Calculated properties

- O vacancy with added NH near the interface of monoclinic HfO2(001) on amorphous SiO2, interface 1, 0.7 Å deep in the monoclinic HfO2: HISS (remark: one site in one model; the passivant doesn't stay bonded at the defect; the defect moves or rebonds away from this site; the same calculation in HSE06 missed its lab check) trap energy above the monoclinic HfO2 valence band, +4/+3 transition 1.62 eV